Calculated properties

With DFT-HSE06, we obtain for Lu2Hf2O7 [C2/m] a phonon thermal conductivity κ_ph at room temperature in the best heat-conducting direction, calculated with HSE06 of 5.84 W m⁻¹ K⁻¹.
With DFT-HSE06, we obtain for Ca₂ZrO₄ [Pbam] a phonon thermal conductivity κ_ph at room temperature in the best heat-conducting direction, calculated with HSE06 of 12.89 W m⁻¹ K⁻¹.